Computed values

| Compound | Symmetry | System | Method | Remark | Result |
|---|---|---|---|---|---|
| α-cristobalite SiO2(101) with 2.4 OSiMe3 and 2.4 OH per nm² | - | C atom (in a molecule with no bond to the surface; bonded to H, C and N; one of 2 alike) of intact adsorbed 1,3-dimethylimidazol-2-ylidene, coverage 0.61 per nm² | r²SCAN+rVV10 | one of several forms of this termination | carbon–hydrogen bond length 1.08 Å; r(C-C) 1.36 Å; carbon–nitrogen bond length 1.38 Å; vertical position with respect to the top non-H surface atom prior to adsorption 0.8 Å |
| Ni2Al3-on-Ni2Al3(10-11) thermal ALD (Al-terminated starting surface, Ni(CH2CHCH2)2 pulse, then AlI3 pulse, then H2 pulse) | - | doses: 10 Pa for 2 s then 100 Pa for 10 s then 100 Pa for 10 s, with 5 s purges | a mean-field microkinetic model on optB88-vdW//rev-vdW-DF2 (worse than guessing on published processes) | this model missed its lab check; growth from the precursor alone may be false; the precursor already loosens a ligand as it lands; the model has no sink for the precursor's carbon, so any that stays limits growth; saturation is unsure, as dense layers rebuild the surface; self-limited growth, off the film's composition, with solid C favoured | net GPC (Al, 400 °C) 0.045 atoms/nm²; net GPC (Ni, 400 °C) 1.1 atoms/nm² |
| otherwise H-passivated (110) surface of Si | - | band of the bend of H bonded to Ge and Si (mixed with the bend of SiH bonded to three Si; the lower in wavenumber of 2 such; one mode per cell) at the reacting site after the step GeH3* → GeH* + H2(g) (at two bonded surface atoms (Si-GeH3 and Si-H)), 1.3 nm² cell | r²SCAN+rVV10 | not checked against measurements; the product may have lower forms | out-of-plane IR intensity per cell 0.3 km/mol |
| zircon-type hafnium silicate | - | interstitial Fe (Fe_i) diffusion, path: the lowest for long-range travel along one line, charge 0 | DD-r²SCAN | not checked against measurements | E_mig 0.35 eV; activation volume for migration (positive when the barrier increases with pressure) 2.1 Å³ |
| pristine Cu2O (111) facet | - | surface Cu atom (bonded to 2 O; 1.1 Å below the adsorbate-free surface's top heavy atom; one of 2 alike) beside reacted AlMe3 (split into CH3Al (on O), CH3 (on O) and CH3CuO (with CuO from the slab, with no bond to the surface)), coverage 0.81 per nm² | HSE06 ΔSCF on r²SCAN+rVV10 geometries | its lab check passed, but had no case like this; another termination may be more stable; the surface is metastable, as it has a lower form; includes a rearrangement of the slab; its calibration, in a metal, may not carry over; other products may be lower; less sure for a transition metal in a compound | Cu 2p3/2 binding energy (referenced to the vacuum level of the adsorbate-free surface, calibrated to one measured line) 937.63 eV |
| H-covered Ge(001)-2×1 | - | reaction SiH3CH3(g) + H* → SiH2CH3* + H2(g) (exchange with a surface group; the two bonds swap partners) at a surface Ge atom, 2.56 nm² cell | transition-state theory on ωB97M-V//r²SCAN+rVV10 | not checked against measurements | common logarithm of the barrier-crossing frequency per free site, in s⁻¹, from the gas at 1 Torr and 300 °C -18.1; common logarithm of the barrier-crossing frequency per free site, in s⁻¹, from the gas at 1 Torr and 400 °C -15.0; common logarithm of the barrier-crossing frequency per free site, in s⁻¹, from the gas at 1 Torr and 500 °C -12.6; base-10 logarithm of the rate constant (s⁻¹) at 300 °C, with the adsorbed state as the initial state -10.3; base-10 logarithm of the rate constant (s⁻¹) at 400 °C, with the adsorbed state as the initial state -6.8; base-10 logarithm of the rate constant (s⁻¹) at 500 °C, with the adsorbed state as the initial state -4.3 |
| reaction Rh(cod)(Cp)* → Rh(Cp)* + cod* on Rh(211) precovered with 11.2 H per nm² | - | 1.78 nm² cell, cod: 1,5-cyclooctadiene | rev-vdW-DF2 | this method missed its lab check on clean surfaces' barriers; DFT didn't follow the whole path | transition-state energy relative to the gas-phase reactant -0.60 eV |
| Ru | P63/mmc | randomly placed Rh atoms on Ru sites, 25.0 per 100 lattice sites | PBEsol | - | N(E_F) 0.81 states/(eV atom) |
| hexagonal AlN (aluminum nitride) | No. 186 | vanadium on the aluminum sublattice at a threading screw dislocation with b = [0001], Burgers vector [0001], line along [0001], lowest core structure found, one defect per 10.0 Å of line | r2SCAN | this method missed its lab check in Si | defect–dislocation binding energy for q = 0, positive for attraction 1.42 eV; defect–dislocation binding energy for q = +2, positive for attraction 2.05 eV; defect–dislocation binding energy for q = +1, positive for attraction 1.60 eV; defect–dislocation binding energy for q = -1, positive for attraction 3.11 eV |
| Al0.25Ga0.75N(0001)–Al2O3 interface structure | - | O atom (bonded to 2 Al at 1.77 Å and 1 Ga at 2.01 Å; 2.3 Å from the defect's centre; 0.9 Å into the amorphous Al2O3 from the interface at the Ga face (0001) of Al0.25Ga0.75N) at interstitial H (charge -1; 0.3 Å into the amorphous Al2O3 from the interface at the Ga face (0001) of Al0.25Ga0.75N) in a stack | PBEsol ΔSCF on HSE06 geometries | atoms' shifts narrowly missed their lab check; one small model of the interface; the glass has partly ordered | O 1s core-electron binding energy shift (ΔCEBE), zeroed at the interior average of the amorphous Al2O3 film without the defect -0.90 eV; O 1s binding energy shift due to initial-state effects, relative to the line averaged over the interior of the amorphous Al2O3 before the defect is introduced -0.58 eV; screening contribution to the O 1s binding-energy shift with respect to the average inside the a-Al2O3 without the defect -0.32 eV |
| Al(C2H5)3* → Al(C2H5)2* + C2H5* step on an Al-terminated θ-CuAl2(001) slab carrying 2.2 co-adsorbed hfac per nm² | - | 1.83 nm² cell, hfac: hexafluoroacetylacetonate | r²SCAN+rVV10//rev-vdW-DF2 | the same calculation in rev-vdW-DF2 missed its lab check on clean surfaces' barriers; the layer rearranges into a lower form than its reference; the barrier may be too high, as the path starts above the reactants' lowest state; the surface itself rearranges; counts from the reactant's rearranged layer; the top may be too high, as its layer is in a higher form than the reactant's; the search may have missed a lower arrangement of the layer; only an estimate, as no saddle converged | intrinsic activation energy of the surface step, from the adsorbed reactant 0.35 eV |
| tetragonal MoSi2 (molybdenum disilicide) | No. 139 | brittle cleavage along a (001) sheet of In solutes occupying Si lattice sites, C11b structure, 2.44 In per nm² or 1 per 4 primitive cells of the plane, neutral cell, cut between atomic planes 1.33 Å apart, with Si outermost on both sides | r2SCAN | - | cleavage stress σ at an opening of 0.25 Å (unrelaxed) 22.5 GPa; cleavage stress σ at an opening of 0.45 Å (unrelaxed) 28.8 GPa; cleavage stress σ at an opening of 0.61 Å (unrelaxed) 29.9 GPa; cleavage stress σ at an opening of 0.65 Å (unrelaxed) 29.9 GPa; cleavage stress σ at an opening of 0.9 Å (unrelaxed) 27.2 GPa; cleavage stress σ at an opening of 1.4 Å (unrelaxed) 16.3 GPa |
| monoclinic zirconia | - | Ga atom occupying a Zr lattice site (Ga_Zr), charge +2, spin 3/2, about C1 symmetry | r²SCAN on HSE06 geometries | a lower, rearranged state exists | N↑ − N↓ summed over all Ga atoms -0.01 electrons; N↑ − N↓ summed over all O atoms 3.12 electrons; N↑ − N↓ summed over all Zr atoms -0.10 electrons |
| SiH3(NMe2) adsorbed on bare anatase TiO2(001) | - | coverage 0.78 per nm², intact | r²SCAN+rVV10 | the real surface's reconstruction is left out; the surface is metastable, as it has a lower form | surface preparation energy (distortion to the adsorption geometry) 1.17 eV; adsorbate deformation energy 2.74 eV; adsorbate-surface interaction energy relative to the deformed fragments -6.25 eV; nonlocal dispersion component of E_ads -0.43 eV |
| the aqueous equilibrium [GeCl(H2O)2]⁺ + Cl⁻ ⇌ [GeCl2(H2O)] + H2O | - | - | DLPNO-CCSD(T)/CBS//B3LYP-D4 plus ωB97M-V/SMD solvation with no outer waters | the same calculation in ωB97M-V/SMD missed its lab check; the method's mean absolute error on like measurements is 9.5 log units | log₁₀ K_bind (25 °C) 13.6 |
| H2O2-mediated oxidation of the silicon model compound SiH(SiH3)2–H at the Si–H bond in aqueous solution | - | no further explicit waters, etchant at 1 mol/L, one-step oxidation | ωB97M-V/C-PCM//B3LYP-D4 | this method missed its lab check | G(reactant complex) − G(separated reactants) at 25 °C 29.6 kJ/mol; G(TS) − G(separated reactants) at 25 °C for forming Si-O and H-O while breaking Si-H and O-O 176.6 kJ/mol; Gibbs free energy change from the separated reactants to the product complex at 25 °C -391.9 kJ/mol |
| SiO2 on biaxially strained Si0.5Ge0.5(001) (in-plane lattice constant of Si) | - | Si dangling bond (backed by two Si and one Ge, a centre of the Pb family) near the interface, 0.9 Å into the Si0.5Ge0.5 from interface 1, total charge 0, reaction: Si-H + HF → Si-F + H2 | HSE06 | one path at one site in one model; the products have a lower arrangement; not checked against measurements | reverse barrier 1.95 eV; reaction energy (negative = exothermic) -0.34 eV |
| hexagonal MoP (molybdenum phosphide) | No. 187 | free-standing [0001] nanowire (d = 1.18 nm), 24 atoms per repeat, as Mo12P12 | r2SCAN | magnetic here, unlike the bulk, perhaps spuriously; functionals differ widely on its moments; another spin state competes; another spin state is nearly tied, and may conduct very differently | maximum atomic magnetic moment 0.72 μ_B; algebraically smallest magnetic moment on any atom (largest moment defined as positive) -0.72 μ_B; summed site magnetic moments Σm_i per 24-atom cell 0.00 μ_B |
| bixbyite indium oxide | - | Ga-N pair (Ga_In–N_O), charge 0, spin 1/2, on the In site with 6 O at a mean 2.19 Å, about C1 symmetry, nucleus: N with 1 Ga at 2.00 Å and 3 In at 2.18 to 2.49 Å, part of the defect and with the most spin | PBEsol on HSE06 geometries | - | a_iso(¹⁴N) 20.7 MHz; nitrogen-14 anisotropic hyperfine parameter (A∥ − a)/2 32.3 MHz; C_Q(¹⁴N) 4.20 MHz; net spin within the atom's Voronoi cell 0.736 electrons |
| NiSi2 | Fm-3m | fluorite-type structure, in shear on (001) along [110], other stresses relaxed | r2SCAN | - | shear force per unit deformed area at 21% shear strain 14.6 GPa; shear force per unit deformed area at 24.5% shear strain 16.5 GPa; shear force per unit deformed area at 28% shear strain 18.2 GPa |
| SrTiO3–CaTiO3 perovskite superlattice with (110) orientation | - | 3 and 1 cation planes in turn, stress-free, space group Pnc2, pseudocubic axes a ≤ b, single domain at 0 K and fixed strain | PBEsol | the same calculation in r2SCAN+rVV10 missed its lab check; a very soft mode makes the permittivity uncertain normal to the layers; the cell is polar, so this may be a frozen ferroelectric's response; omits the quantum motion that keeps real SrTiO3 non-polar | smallest principal component of the static permittivity tensor 74.9; middle eigenvalue of the static dielectric tensor 426; max. principal static k-value 580 |
| diamond (carbon) | - | Co at a substitutional site (Co_C), charge 0, spin 1/2, about C2v symmetry, nucleus: C with 3 C at 1.48 to 1.52 Å and 1 Co at 1.73 Å, 1.73 Å from the atom with the most spin, mean of 2 alike | PBEsol on HSE06 geometries | - | ¹³C Fermi contact term a 12.7 MHz; b(¹³C) (where A∥ = a + 2b) 18.3 MHz; net spin within the atom's Voronoi cell 0.145 electrons |
| a-La2Si2O7 | - | one He atom, at one cell's bottleneck, in a ring of 3 La, 1 Si and 4 O atoms, centred 1.54 Å from the nearest atom of the undisturbed glass, closest contact He to O 2.30 Å | transition-state theory on r²SCAN+rVV10 | not checked against measurements; a learned potential made the glass; bonds of the glass change; uncertain by an order of magnitude or more; a real film may be far more permeable | cell-specific log10 permeability (mol/(m s Pa), dilute gas, T = 25 °C) -29.0; cell-specific log10 permeability (mol/(m s Pa), dilute gas, T = 200 °C) -23.2; cell-specific log10 permeability (mol/(m s Pa), dilute gas, T = 400 °C) -20.3; cell-specific log10 permeability (mol/(m s Pa), dilute gas, T = 900 °C) -17.3 |
| amorphous Ga-Zn mixed oxide with a molar Ga-to-Zn ratio of 1:1 | - | O atom (bonded to 1 Ga and 3 Zn at 1.84 to 2.17 Å), defect-free, quenched sample 5 | r2SCAN | such values missed their lab check; a learned potential made the glass | NQCC C_Q for ¹⁷O 3.23 MHz; electric-field-gradient (EFG) asymmetry η 0.69 |
| orthorhombic Si2N2O (disilicon dinitride oxide) | No. 36 | C-O pair (C_N–O_N), charge +1, spin 1/2, about C1 symmetry, nucleus: N with 3 Si at 1.69 to 1.74 Å, 2.82 Å from the atom with the most spin | HSE06 | - | a_iso(¹⁴N) 7.44 MHz; nitrogen-14 anisotropic hyperfine parameter (A∥ − a)/2 1.74 MHz; C_Q(¹⁴N) -2.16 MHz; EFG asymmetry (V_xx − V_yy)/V_zz 0.20; net spin within the atom's Voronoi cell 0.032 electrons; N_s↑ − N_s↓ in the atom's PAW sphere 0.003 electrons |
| amorphous In-Ga oxide (In:Ga = 1:2) | - | Ga atom (bonded to 4 O; 2.62 Å from the defect) at an O vacancy holding two H (charge 0; as two H on metals; the missing O was bonded to 3 Ga; nearest metals Ga at 1.9 Å, Ga at 2.3 Å, Ga at 2.7 Å, Ga at 3.0 Å and Ga at 3.3 Å) | r2SCAN | such values missed their lab check; a learned potential made the glass; includes a lasting rearrangement of the glass; the sign means little, as η is near 1 | ⁷¹Ga quadrupolar coupling constant C_Q -18.8 MHz; electric-field-gradient (EFG) asymmetry η 0.94 |
| GaN | P63mc | Mn on Ga's site at the threading edge (a-type) dislocation, Burgers vector 1/3⟨11-20⟩, line along [0001], glide plane (1-100), core structure: 8 ring, one defect per 10.4 Å of line | r2SCAN | - | Mn nearest-neighbour distance at the dislocation core (q = -1) 2.12 Å; q_Löwdin(Mn) at the dislocation core, defect charge q = -1 1.34 e; Hirshfeld magnetic moment of Mn at the dislocation core in charge state -1 4.43 μ_B; separation between the most favourable binding site and the centre of the dislocation core in charge state -1 2.3 Å; Voronoi excess volume, before segregation, of its most favourable core site at charge -1 15.6 % |
| perovskite SrTiO3 with 4 Ba for Sr and 4 Hf for Ti in 8 formula units | - | one quasi-random cell, stress-free, space group Cc, pseudocubic axes a ≤ b ≤ c | PBEsol | not checked against measurements | cell length a 4.025 Å; b 4.043 Å; c 4.043 Å; V per formula unit 65.81 Å³; mean interoctahedral B–X–B bond angle 168.6 degrees; largest deviation of α, β or γ from 90° 0.1 degrees |
| cubic Mo (molybdenum) | No. 229 | freestanding 4.91-nm-thick (110)-oriented thin film, 22 atomic layers, 300 K, current along [001] | RPBE on rescaled r²SCAN geometries | not checked against measurements | G_ball/W 78.3 G₀/nm; conductance per unit cross-section in the ballistic limit 1.23 ×10¹⁵ S/m²; ballistic conductance per unit area relative to bulk 0.986; conductivity ratio σ/σ_bulk assuming equal, constant relaxation times 0.905 |
| amorphous In-Ga-Zn oxide (In:Ga:Zn = 4:2:3) | - | nearest metal to an H on metal at an O vacancy holding one H (charge -1; with two electrons trapped on metals) | HSE06 ΔSCF on r²SCAN geometries | not checked against measurements; a learned potential made the glass; without the cell's charged background, about 0.2 eV higher per unit of positive charge; most sites may ionize in a larger cell; some sites include a lasting rearrangement of the glass; most sites are probably less stable than at charge +1 | In 3d binding energy minus its mean value in the defect-free film (averaged over 6 In sites) 0.13 eV; In 3d binding energy minus its mean value in the defect-free film (minimum over 6 In sites) -0.32 eV; highest In 3d core-level shift among 6 In sites, relative to the mean In 3d binding energy of the defect-free film 0.56 eV |
| fluorine incorporated in place of oxygen in an amorphous In-Ga-O network (In-to-Ga ratio of 1 to 1) | - | at an O site originally bonded to Ga at 1.82 Å, In at 2.03 Å, Ga at 2.11 Å | DD-PBE0 | a learned potential made the glass; not checked against measurements; one site in one model | Fermi level, counted upwards from the conduction band minimum, at which the ion takes two electrons and parts into a neutral O vacancy and a distant ion (charge +1) 0.04 eV |
| aqueous [TeO2F3(OH)]²⁻ + 2 H⁺ + 2 e⁻ → [TeOF3(OH)]²⁻ + H2O | - | - | LC-ωPBE-D3(BJ)/SMD//B3LYP-D4 with no outer waters | the same calculation in ωB97M-V/SMD missed its lab check; the method's mean absolute error on like measurements is 0.44 V | standard reduction potential vs. SHE 0.99 V |